DFT results

Formula; Space group; Case; Functional; Elastic constant C33 [GPa]; Elastic constant C44 [GPa]; Poisson's ratio (Hill average); Longitudinal speed of sound in a polycrystal [km/s]; Transverse speed of sound in a polycrystal [km/s]; Elastic Debye temperature [K]
SnSi7; I-42m; on the lattice of GeSi7; DFT-PBEsol; 160.3; 66.93; 0.282; 7.485; 4.127; 501.5